Q: What does r2SCAN on HSE06 geometries give for a pair made of substitutional scandium on the zirconium site and substitutional carbon on the oxygen site in m-ZrO<sub>2</sub> (charge 0, spin 1/2, on the O site with 3 Zr at a mean 2.09 Å, about C1 symmetry, nucleus: Zr with 6 O at 2.11 to 2.29 Å and 1 C at 2.22 Å, 2.22 Å from the atom with the most spin) (remark: this charge is never the stable one; the isotropic part is numerically unsure by about 3 MHz; the isotropic part lacks core polarization; in a test radical the isotropic part was over 25% off the all-electron value)?
A: The isotropic ⁹¹Zr hyperfine coupling a is -20.0 MHz.